First-principles data

With DD-PBE0 on HSE06 geometries, we obtain for Hg at the Al position (Hg_Al) in α-aluminium oxide (charge state +1, total spin 1, approximate point group C3) a net spin on all the Al atoms of -0.03 electrons, a net spin on all the Hg atoms of 0.43 electrons and a net spin on all the O atoms of 1.60 electrons.
With optB88-vdW//rev-vdW-DF2, we obtain for SiH3CH3 on Si-terminated PtSi(011) (cell axes b < a < c) pre-covered with 7.6 F/nm² (1.58 nm² of surface per periodic cell) (remark: the same calculation in rev-vdW-DF2 missed its lab check on clean surfaces; the surface itself rearranges; the layer rearranges into a lower form than its reference; it may split as it lands; the layer has a lower arrangement that the search missed; may include a further rebuilding of the surface; it binds differently on the clean surface) a change in adsorption energy from the clean surface (positive if weaker) of -0.18 eV.
Calculations on a Ga atom (bonded to 4 O; 3.48 Å from the defect) at an O vacancy with one H 3.0 Å away (charge +1; as H on metal; the missing O was bonded to 2 In and 2 Ga; the metals nearest to the vacant site are In at 2.2 Å, Ga at 2.4 Å, Ga at 2.4 Å, In at 2.8 Å and Ga at 3.4 Å) in amorphous In-Ga-O with In:Ga = 1:1 with DFT-r2SCAN (remark: such values missed their lab check; a learned potential made the glass) yield a quadrupole coupling C_Q of ⁷¹Ga of -14.5 MHz and a field-gradient asymmetry η of 0.70.
With DFT-HSE06, we obtain for the F interstitial (F_i) in bixbyite indium sesquioxide [Ia-3] (M_tot = 1 μ_B at q = 0, M_tot = 0 μ_B at q = -1) (remark: one vibration describes it poorly; such values missed their lab check) an effective phonon energy (charge 0, along the 0/-1 configuration coordinate) of 20 meV, a Huang Rhys factor (charge -1, from the geometry of charge 0) of 59 and an effective phonon energy (charge -1, along the 0/-1 configuration coordinate) of 27 meV.
With PBE0-D3(BJ)/SMD//B3LYP-D4, we obtain for Si-N bond breaking by OH⁻(aq) in SiCN modeled as a SiF3-N(CH3)SiH3 cluster (1 M etchant, 3 more waters treated explicitly, associative channel) (remark: this method missed its lab check) a Gibbs energy of the reactant complex relative to the separated reactants (25 °C) of 36.9 kJ/mol, a Gibbs energy of the first transition state relative to the separated reactants (Si-O forms and H transfer, 25 °C) of 42.0 kJ/mol, a Gibbs energy of the first intermediate relative to the separated reactants (adduct, 25 °C) of -58.1 kJ/mol, a Gibbs energy of the second transition state relative to the separated reactants (H transfer, 25 °C) of -19.1 kJ/mol, a Gibbs energy of the second intermediate relative to the separated reactants (adduct, 25 °C) of -23.4 kJ/mol and a Gibbs energy of the third intermediate relative to the separated reactants (adduct, 25 °C) of -36.8 kJ/mol.
With HSE06 on r2SCAN geometries, we obtain for MgZnO2(Pmc21):Nb_Zn 12.5%, 2.6×10²¹ cm⁻³ (ordered alloy host, neutral dopants in a periodic supercell, lattice fixed at undoped r2SCAN values, C_s site, without spin-orbit coupling) (remark: not checked against measurements; the host is distorted throughout the cell; another form is close in energy, and other methods may prefer it) a calculated gap between the doped cell's filled and empty bands (at the sampled k-points) of 1.760 eV.
With r2SCAN ΔSCF on r2SCAN+rVV10 geometries, we obtain for a Zr atom (in C6H18N3Zr; bonded to 3 N, and to 2 N of the surface) of the adsorbed product of the step N-H* + Zr(NMe2)4 → N-Zr(NMe2)3* + HNMe2 on α-cristobalite SiO2(101) with 4.9 NH2 per nm² (coverage 0.61 per nm²) (remark: its lab check passed, but had no case like this; one of several forms of this termination; the surface is metastable, as it has a lower form; its calibration, in a metal, may not carry over; the product may have lower forms; less sure for a transition metal in a compound) a core-level Zr 3d5/2 binding energy (from the vacuum level of the adsorbate-free surface, calibrated to one measured line) of 184.71 eV.
With DFT-r2SCAN, we obtain for a Zn atom (bonded to 4 O; 2.42 Å from the defect) at interstitial H (charge +1; as a hydroxyl; nearest metals Zn at 2.4 Å, Zn at 2.5 Å, Zn at 2.6 Å, Ga at 2.9 Å and Zn at 3.2 Å) in amorphous In-Ga-Zn-O (In:Ga:Zn = 2:1:3) (remark: such values missed their lab check; a learned potential made the glass; includes a lasting rearrangement of the glass) a quadrupole coupling C_Q of ⁶⁷Zn of -10.9 MHz and a field-gradient asymmetry η of 0.81.
Calculations on the reaction Ga* + 3 Hdmae(g) → Ga vacancy holding 3 H + Ga(dmae)3(g) (dmae = 2-dimethylaminoethoxide) at a top Ga atom (originally bonded to 3 O) on Ga2O3(010) (β phase, bare surface) (simulation cell with a 1.37 nm² cross-section parallel to the surface) with r2SCAN+rVV10 (remark: this method missed its lab check on which materials etch; the surface is metastable, as it has a lower form) yield an overall reaction energy per atom removed of -3.56 eV.
With HISS + one-dimensional multiphonon theory with HSE06 coupling, we obtain for a N–Al defect pair (N_Ge–Al_Ge) in alpha-germanium (M_tot = 1 μ_B at q = -1, M_tot = 0 μ_B at q = -2) (remark: one charge is never the lowest (negative U); such values missed their lab check badly, and real capture can be far faster) a direct multiphonon capture cross-section at 300 K (electron capture at charge -1) of 6.7e-15 cm².
With rev-vdW-DF2, we obtain for the reaction Hf(NH2)CpCl* → Hf(NH2)Cl* + (Cp)* on Hf/N-terminated HfN(100) (remark: this method puts whole depositions too far uphill) a reaction energy (each species adsorbed separately) of 0.40 eV.
With optB88-vdW//rev-vdW-DF2, we obtain for atomic fluorine adsorbed on the Si-terminated (10-12) surface of NbSi2 with 5.2 preadsorbed chlorine atoms per nm² (1.53 nm² of surface per periodic cell) (remark: the same calculation in rev-vdW-DF2 missed its lab check on clean surfaces) an adsorption energy (negative if bound) of -5.27 eV and a change in adsorption energy from the clean surface (positive if weaker) of -0.13 eV.
With r2SCAN+rVV10, we obtain for one Nb adatom on a bare (010)-oriented NiSi surface (Pnma cell with its shortest axis along b) (remark: this method missed its lab check on barriers; the adatom is only metastable, as it can enter the surface; probably depends on the cell's size; the thin slab distorts; the surface is metastable, as it has a lower form) a hopping diffusion barrier in the second easiest direction of 2.543 eV.
Calculations on the band of the bend of NH bonded to Hf and Si (one mode per cell) at the reacting site after the step N-H* + Hf(NMe2)4 → N-Hf(NMe2)3* + HNMe2 on β-Si3N4(10-10) with surface densities of 4.5 nm⁻² for NH2 and 4.5 nm⁻² for NH (cell covering 1.3 square nanometres) with r2SCAN+rVV10 (remark: the product may have lower forms) yield a share of the named motion in the band of 50 %.
With LAK on r2SCAN geometries, we obtain for an In atom (with a share of the trapped electrons; neighbours O at 2.05, 2.12 and 2.35 Å; nearest metal In at 2.77 Å; 2.67 Å from the defect) at interstitial H (charge -1; as a hydroxyl; nearest metals Zn at 2.4 Å, Zn at 2.5 Å, In at 2.7 Å, In at 2.8 Å and In at 3.0 Å) in amorphous In-Zn-O with In:Zn = 2:1 (remark: such values missed their lab check, which had only other elements; a learned potential made the glass; metals trap two of the electrons, and in HSE06 such forms are almost never as stable as charge +1; includes a lasting rearrangement of the glass) a quadrupole coupling C_Q of ¹¹⁵In of -451 MHz and a field-gradient asymmetry η of 0.72.
With HSE06 on r2SCAN+rVV10 geometries, we obtain for the P21/c monoclinic phase of ZrO2 with Na dopants at 6.25% of cation sites and charge-neutralizing O vacancies at 4.69% of sites (0 GPa, Zr30Na2O61 quasirandom supercell, single configuration) (remark: not checked against measurements) a calculated band gap (counting any defect levels) of 5.10 eV.